Q: What does PET-OMATPES, in a cluster expansion on structures that the potential relaxed and DFT didn't give for FePd10Al in P3m1 (pair: Fe Pd) (remark: from a poor fit)?
A: The fraction of antisite defects at 1000 K (ML potential cluster expansion) is 90.9 % and the chemical ordering energy from a cluster expansion fitted to a machine-learning potential is 4 meV per atom.

Task: estimate the r²SCAN+rVV10 result for Eu2H(BO3) in C2/m.
Answer: V/N 13.1 Å³/atom